{"compound": "Cu₄Ti₂Zn", "space_group": "R3̄m, rhombohedral", "method": "r²SCAN", "net spin moment [μB per atom]": 0.00}